Computed values

Within N12, the (001) surface of SrLa5In6 (space group Immm) (8.3 Å film) is found to have a work function of 2.92 eV.